A neutral missing sulfur atom in wurtz-kesterite Li2ZnSnS4 was studied in r2SCAN, where its change in net spin moment caused by a single vacancy equals 0.00 μ_B.